Calculated properties

Q: What does GW (G0W0 from LDA) give for PbTiO2Te (space group P4mm, No. 99)?
A: The computed Eg is 1.07 eV.

Q: What does PBE give for beta′-AgZn (under uniaxial strain of +2.25% in the [110] direction, other dimensions fixed) (remark: doubtful: the k-mesh, or the interpolation on it, may be too coarse)?
A: The E_strain is 2.975 meV/atom and the longitudinal stress in uniaxial tension (+) or compression (−) is 2.833 GPa.